Simulation summary

Be2SrNa2F8 (R-3m), +1.2% [11-20]/[1-100] shear strain by HSE06 (remark: doubtful) -> hole effective mass (harmonic mean over directions) 4.987 mₑ
AuLa2LiO2Te2 (P-4m2), at the lattice parameters of LiLa2AuO2Se2 by PBEsol -> hole effective mass (harmonic mean over directions) 0.322 mₑ, shear modulus (VRH average) 40.75 GPa, Hill-averaged Young's modulus 108.7 GPa, single-crystal elastic constant C11 189.8 GPa, single-crystal elastic constant C12 88.93 GPa
NiPtZr2Ge2 (R3m) by PBEsol -> hole effective mass (harmonic mean over directions) 0.694 mₑ, shear modulus (VRH average) 72.07 GPa, Hill-averaged Young's modulus 187.1 GPa, single-crystal elastic constant C11 250.1 GPa, single-crystal elastic constant C12 109.4 GPa
GaYI2Cl2 (P-1), +2% biaxial (001) strain at constant perpendicular cell length by r2SCAN -> hole effective mass (harmonic mean over directions) 0.796 mₑ
Na2SiSe3 (Cmc21) by BLYP -> hole effective mass (harmonic mean over directions) 1.064 mₑ
C3H6MoN2O6 (P21/m) by rVV10 (remark: doubtful) -> hole effective mass (harmonic mean over directions) 6.359 mₑ
C12H8N2Se4 (P-1) by r2SCAN+D3(BJ) -> hole effective mass (harmonic mean over directions) 1.443 mₑ, shear modulus (VRH average) 7.25 GPa, Hill-averaged Young's modulus 18.83 GPa, VRH Poisson's ratio 0.298
PbH3Br (Cmc21) by LDA (remark: doubtful) -> hole effective mass (harmonic mean over directions) 0.799 mₑ
SnPb2S3 (Amm2), -1.5% strain along [001], no Poisson relaxation by rev-vdW-DF2 (remark: doubtful) -> hole effective mass (harmonic mean over directions) 0.296 mₑ
ZnHgCd2S4 (Pm), +3% biaxial (001) strain at constant perpendicular cell length by r2SCAN -> hole effective mass (harmonic mean over directions) 0.366 mₑ, E_strained − E_unstrained 17.11 meV atom⁻¹, average in-plane normal stress (+ tensile, − compressive) 3.750 GPa
C2N4O4S3 (C2/c) by optB88-vdW -> hole effective mass (harmonic mean over directions) 5.439 mₑ
PtSrF6 (Fm-3m), +4.5% biaxial (001) strain at constant perpendicular cell length by r2SCAN (remark: doubtful) -> hole effective mass (harmonic mean over directions) 7.742 mₑ